compound	symmetry	functional	reflectance trough wavelength [nm]	reflectance at the dip [%]
tetragonal SrPd₂Si₂	No. 139	DFT-r2SCAN	420	29
Chevrel-phase Mo₃Te₄	-	DFT-r2SCAN	520	37